Simulation summary

Compound, Symmetry, System, Theory, Result
MgO₂Zn, "P3m1, trigonal", +3% axial strain in the [0001] direction, r2SCAN, strain energy 4.142 meV atom⁻¹; uniaxial stress σ (positive in tension) 4.096 GPa
Mo₇Ti, "P4/mmm, tetragonal", biaxially strained by -2% in the (001) plane, PET-OMat-S (machine-learned potential), strain energy 17.74 meV atom⁻¹; avg. in-plane stress (+ = tension) -9.260 GPa
MgZn3S4, P-43m, "-4.5% biaxial strain in the (001) plane, other dimensions held", r2SCAN, strain energy 46.54 meV atom⁻¹; avg. in-plane stress (+ = tension) -8.787 GPa
Sb2Se2Te, R-3m, +3% shear strain between [11-20] and [0001], MACE-MPA-0+D3(BJ) (machine-learned potential), strain energy 1.959 meV atom⁻¹; shear stress τ 0.740 GPa